Simulation summary

## H-covered Si(001)-2×1 with unrebonded SB steps, reaction BCl3(g) + H* → BCl2* + HCl(g) (exchange with a surface group; the two bonds swap partners) at a surface Si atom at a step's edge, 4.73 nm² cell
transition-state theory on rev-vdW-DF2//r2SCAN+rVV10 results
remark: not checked against measurements
log10 of the surface reaction rate constant in s⁻¹, starting from the adsorbed state, at 800 °C: 3.5

## otherwise Cl-covered Si(001)-2×1 with rebonded SB steps, reaction Cl* + H* → HCl(g) (recombinative desorption) at two neighbouring rebonded atoms at a step's foot (Ge-Cl and Ge-H), 4.73 nm² cell
transition-state theory on HSE06-D3(BJ)//r2SCAN+rVV10 with a ωB97M-V cluster correction results
remark: r2SCAN+rVV10 missed its lab check on barriers; a state with two lone dangling bonds may have a lower, spin-polarized form; the products lie above the transition state; the saddle may be that of another motion
log10 of k in 1/s for the activated step at a temperature of 400 °C: -0.4
log10 of k in 1/s for the activated step at a temperature of 600 °C: 3.0
log10 of k in 1/s for the activated step at a temperature of 800 °C: 5.2
log10 of k in 1/s for the activated step at a temperature of 1000 °C: 6.6

## low-cristobalite SiO2(101) with 4.9 single silanol groups per square nanometre, reaction O-WF5* + NH3 → O-WF4(NH2)* + HF (co-reactant's ligand exchange; following O-H* + WF6 → O-WF5* + HF; the grafted W is bonded to one O of the surface), 1.63 nm² simulation cell
transition-state theory on HSE06-D3(BJ)//r2SCAN+rVV10 results
remark: r2SCAN+rVV10 missed its lab check on barriers; a higher saddle may lie on the way; a lower path may exist; the products lie above the transition state
log10 of the surface reaction rate constant in s⁻¹, starting from the adsorbed state, at 300 °C: 3.8
log10 of the surface reaction rate constant in s⁻¹, starting from the adsorbed state, at 400 °C: 5.1